At the HSE06 level, Zn2MgS3 (space group P3m1, #156) shows a calculated VBM–CBM gap of 3.51 eV.
According to HSE06, SrRuO4F (space group C2/m) has a ΔH_f of -1.65 eV/atom.